| Crystal | Symmetry | Method | Computed band gap Eg [eV] | measured |
|---|---|---|---|---|
| VO | Cmcm, no. 63 | DFT-HSE06 | 3.37 | - |
| In9Cu3Se14 | P1, no. 1 | DFT-HSE06 | 1.57 | - |
| TiO2 | Pn-3m | DFT-HSE06 | 4.38 | TiO2 (anatase, I41/amd): band gap = 3.2 eV (bulk) |
| BiIn2As2 | P-6m2, no. 187 | r2SCAN+rVV10 | 0.00 | - |